First-principles data

We ran r2SCAN on a Ga atom (bonded to 4 O; 3.61 Å from the defect) at interstitial H (charge -1; as a hydroxyl; nearest metals Ga at 2.4 Å, Zn at 2.5 Å, Zn at 2.5 Å, Zn at 2.9 Å and Ga at 3.1 Å) in low-density a-InGaZnO4 (ρ = 5.53 g/cm³) (remark: such values missed their lab check; a learned potential made the glass; it may ionize in a larger cell; metals trap two of the electrons, and in HSE06 such forms are almost never as stable as charge +1; includes a lasting rearrangement of the glass) and found that its quadrupole coupling C_Q of ⁷¹Ga is 7.4 MHz and its field-gradient asymmetry η is 0.77.